Simulation summary

Cu3Au-type Ir₃Nb, substitutional Co impurity at the Ir site, doped with 8.33% cobalt; PBEsol; electronic DOS in a window of about ±0.4 eV centered on the Fermi energy 0.464 states/eV per atom
Zn₄Ag₄Au (space group I4/mmm), (110) facet, 12.4 Å thick film; r2SCAN (remark: doubtful: it includes the strain energy of another functional's geometry); E_surf 0.99 J/m²
SnCu₂Ca₂ (space group C2/c), (100) facet, 14.1 Å thick film; r2SCAN+rVV10; electronic DOS in a window of about ±0.2 eV centered on the Fermi energy 0.410 states/eV per atom
CaNaP (space group F4̄3m), (110) facet, 19.0 Å thick film; HSE06; average nearest-neighbor distance 2.886 Å; film thickness t from the outermost nuclear positions 17.07 Å; minimum distance between any two atoms 2.796 Å
SnCd₂O₄ (space group C2/m), (010) facet, 8.2 Å thick film; PBEsol; electron affinity (EA) 5.09 eV
AlZnZr₂, slab cut parallel to the (010) plane, thickness: approx. 8 Å, indexing: ordered cell, substitution: Mg for outermost Al; HSE06; electronic DOS in a window of about ±0.2 eV centered on the Fermi energy 0.746 states/eV per atom
ordered HfTaTe₀.₂₅Se₀.₇₅ (space group I4mm); r2SCAN+D3(BJ); E_f -0.78 eV atom⁻¹
Mg₅CaP₄ (space group P3̄m1), (112̄0) facet, 4.2 Å thick film; HSE06; average nearest-neighbor distance 2.535 Å; film thickness t from the outermost nuclear positions 2.197 Å; minimum distance between any two atoms 2.482 Å